Simulation summary

hollandite-type KV4O8 / r²SCAN / nearest neighbours (V–O): 1.82 Å / nearest neighbours (K–O): 2.89 Å
stannite CuZn2InS4 (I-42m), antisite Zn on the Cu sublattice (Zn_Cu), in the growth regime where the defect forms most readily / r2SCAN with HSE06 band edges / formation energy with Fermi level in mid gap: 0.11 eV